Simulation summary

1. near-interface nitrogen vacancy in a-Al2O3/a-Si3N4, a-Si3N4 side, 3.1 Å from interface 2, site with 3 Si nearest neighbors: DFT-HSE06 (remark: one site in one model; the glass itself may hold the carrier; not converged with the cell's size; this method missed its lab check; includes rebonding) configuration-coordinate difference ΔQ between the +3 and +1 charge states 7.5 amu^½ Å
2. 4H-SiC in P63mc, Cl on C's site next to interstitial H, on the hexagonal site of C, net spin 1 μB at charge +1 and 0 μB at charge 0, in a metastable form at charge +1: DFT-HSE06 configuration-coordinate difference ΔQ between the q = +1 and q = 0 equilibrium geometries 0.95 amu^½ Å, largest single-atom relaxation between charge states +1 and 0 0.13 Å
3. hexagonal GaN, Sn–Mn defect pair (Sn_Ga–Mn_Ga), spin magnetic moments of 4 and 5 μB in charge states +1 and 0, respectively: DFT-r2SCAN configuration-coordinate difference ΔQ between the q = +1 and q = 0 equilibrium geometries 1.40 amu^½ Å, largest single-atom relaxation between charge states +1 and 0 0.15 Å
4. wurtzite AlN in P63mc, #186, P atom occupying an Al lattice site, spin magnetic moments of 0 and 1 μB in charge states +2 and +1, respectively: DFT-r2SCAN (remark: one charge is never the lowest (negative U)) configuration-coordinate difference ΔQ between the q = +2 and q = +1 equilibrium geometries 1.95 amu^½ Å, largest single-atom relaxation between charge states +2 and +1 0.25 Å
5. anatase TiO2 in I41/amd, #141, Y atom occupying a Ti lattice site, spin magnetic moments of 2 and 1 μB in charge states +1 and 0, respectively: DD-r²SCAN (remark: the same atoms are lower as another defect) configuration-coordinate difference ΔQ between the q = +1 and q = 0 equilibrium geometries 2.96 amu^½ Å, largest single-atom relaxation between charge states +1 and 0 0.24 Å
6. near-interfacial O_i defect in an a-SiO2/a-InGaZnO4 stack, 4.7 Å from interface 1 inside amorphous InGaZnO4, coordinated by 1 Ga + 1 In + 1 O in the +2 charge state and by 2 Ga + 2 In in the -2 state: DFT-HSE06 (remark: one site in one model; a metastable level; the glass itself may hold the carrier; includes a wider rearrangement of the stack; the defect moves or rebonds away from this site; not converged with the cell's size; this method missed its lab check; includes rebonding) configuration-coordinate difference ΔQ between the 0 and -1 charge states 17.9 amu^½ Å
7. monoclinic HfO2 in P21/c, interstitial W, net spin 1 μB at charge -1 and 0 μB at charge -2: HISS configuration-coordinate difference ΔQ between the q = -1 and q = -2 equilibrium geometries 5.88 amu^½ Å, largest single-atom relaxation between charge states -1 and -2 0.33 Å
8. zincblende ZnTe, Cu atom occupying a Zn lattice site, spin magnetic moments of 1 and 0 μB in charge states 0 and -1, respectively: DFT-HSE06 configuration-coordinate difference ΔQ between the q = 0 and q = -1 equilibrium geometries 1.92 amu^½ Å, largest single-atom relaxation between charge states 0 and -1 0.06 Å
9. cubic Y2O3, Co atom occupying an Y lattice site, yttrium site having 6 oxygen neighbours, mean distance 2.28 Å, excess of spin-up over spin-down worth 3 μB at charge -1 and 2 μB at charge -2, charge -1 relaxed to a metastable form: HISS configuration-coordinate difference ΔQ between the q = -1 and q = -2 equilibrium geometries 6.67 amu^½ Å, largest single-atom relaxation between charge states -1 and -2 0.80 Å
10. θ-Al2O3, vacancy on the O sublattice, 3-fold Al-coordinated O site, mean distance 1.79 Å, total magnetic moment 0 μB for q = 0 and 1 μB for q = -1: DD-r²SCAN configuration-coordinate difference ΔQ between the q = 0 and q = -1 equilibrium geometries 1.50 amu^½ Å, largest single-atom relaxation between charge states 0 and -1 0.13 Å
11. InGaZnO4 in P2/m, Li on Zn's site next to Si on Ga's site, with its cations ordered, net spin 1 μB at charge +1 and 0 μB at charge 0: HISS configuration-coordinate difference ΔQ between the q = +1 and q = 0 equilibrium geometries 4.25 amu^½ Å, largest single-atom relaxation between charge states +1 and 0 0.34 Å
12. zincblende GaP, Ag atom occupying a Ga lattice site, spin magnetic moments of 2 and 1 μB in charge states 0 and -1, respectively: DD-r²SCAN (remark: the spin is unsure) configuration-coordinate difference ΔQ between the q = 0 and q = -1 equilibrium geometries 1.71 amu^½ Å, largest single-atom relaxation between charge states 0 and -1 0.07 Å
13. monoclinic ZrO2, Fe atom occupying a Zr lattice site, spin magnetic moments of 4 and 5 μB in charge states 0 and -1, respectively: HISS (remark: the spin is unsure) configuration-coordinate difference ΔQ between the q = 0 and q = -1 equilibrium geometries 2.34 amu^½ Å, largest single-atom relaxation between charge states 0 and -1 0.23 Å
14. HfSiO4 in I41/amd, #141, Ni atom occupying a Hf lattice site, spin magnetic moments of 3 and 2 μB in charge states +1 and 0, respectively: DFT-HSE06 configuration-coordinate difference ΔQ between the q = +1 and q = 0 equilibrium geometries 1.80 amu^½ Å, largest single-atom relaxation between charge states +1 and 0 0.12 Å
15. diamond cubic Si in Fd-3m, Sn on Si's site next to interstitial N, net spin 1 μB at charge 0 and 0 μB at charge -1, in a metastable form at charge 0: DFT-HSE06 configuration-coordinate difference ΔQ between the q = 0 and q = -1 equilibrium geometries 2.50 amu^½ Å, largest single-atom relaxation between charge states 0 and -1 0.32 Å
16. HfZrO4 in Pc, W on Hf's site next to interstitial H, net spin 2 μB at charge +1 and 1 μB at charge 0, in a metastable form at charge +1: HISS configuration-coordinate difference ΔQ between the q = +1 and q = 0 equilibrium geometries 3.98 amu^½ Å, largest single-atom relaxation between charge states +1 and 0 1.10 Å
17. tetragonal GeO2, W atom occupying a Ge lattice site, spin magnetic moments of 1 and 2 μB in charge states +1 and 0, respectively: DFT-HSE06 configuration-coordinate difference ΔQ between the q = +1 and q = 0 equilibrium geometries 0.85 amu^½ Å, largest single-atom relaxation between charge states +1 and 0 0.05 Å
18. α-quartz SiO2, Mg–F defect pair (Mg_Si–F_O), spin magnetic moments of 1 and 0 μB in charge states 0 and -1, respectively: HISS configuration-coordinate difference ΔQ between the q = 0 and q = -1 equilibrium geometries 2.48 amu^½ Å, largest single-atom relaxation between charge states 0 and -1 0.22 Å
19. β-Si3N4 in P63/m, Ge on Si's site next to Hf on Si's site, net spin 1 μB at charge -1 and 0 μB at charge -2, in a metastable form at charge -2: DFT-r2SCAN (remark: one charge is never the lowest (negative U)) configuration-coordinate difference ΔQ between the q = -1 and q = -2 equilibrium geometries 2.17 amu^½ Å, largest single-atom relaxation between charge states -1 and -2 0.22 Å
20. P on Si's site near the interface of SiO2 on the polar faces of 4H-SiC, 1.4 Å into the 4H-SiC from interface 2, the C face, (000-1), of 4H-SiC against SiO2, at a site bonded to 4 C: DFT-HSE06 (remark: one site in one model; one charge is only metastable; this method missed its lab check; includes rebonding) configuration-coordinate difference ΔQ between the +1 and -1 charge states 4.3 amu^½ Å
21. rocksalt MgO, Nb atom occupying a Mg lattice site, spin magnetic moments of 1 and 2 μB in charge states +2 and +1, respectively: DD-r²SCAN configuration-coordinate difference ΔQ between the q = +2 and q = +1 equilibrium geometries 1.11 amu^½ Å, largest single-atom relaxation between charge states +2 and +1 0.12 Å
22. C in Fd-3m, #227, O–Be defect pair (O_C–Be_C), spin magnetic moments of 1 and 0 μB in charge states +1 and 0, respectively: DD-r²SCAN configuration-coordinate difference ΔQ between the q = +1 and q = 0 equilibrium geometries 0.47 amu^½ Å, largest single-atom relaxation between charge states +1 and 0 0.09 Å
23. 2H-MoS2, H interstitial, spin magnetic moments of 0 and 1 μB in charge states +1 and 0, respectively: HISS configuration-coordinate difference ΔQ between the q = +1 and q = 0 equilibrium geometries 2.33 amu^½ Å, largest single-atom relaxation between charge states +1 and 0 1.08 Å
24. zincblende ZnS, antisite S on the Zn sublattice, spin magnetic moments of 1 and 0 μB in charge states +1 and 0, respectively: DD-r²SCAN configuration-coordinate difference ΔQ between the q = +1 and q = 0 equilibrium geometries 4.21 amu^½ Å, largest single-atom relaxation between charge states +1 and 0 0.58 Å